With HISS, we obtain for an O vacancy with 2 N in place of 2 O beside it near the interface of amorphous SiO2 on amorphous InGaZnO4 (a-InGaZnO4 side of interface 1, d = 6.4 Å) (remark: one site in one model; one charge is only metastable; the defect moves or rebonds away from this site; a nearby site is lower; a lower state of another sort isn't counted; includes a wider rearrangement of the stack; an unsure charge correction; the same calculation in HSE06 missed its lab check) a +5/+4 trap level above the valence band edge of amorphous InGaZnO4 of 5.58 eV.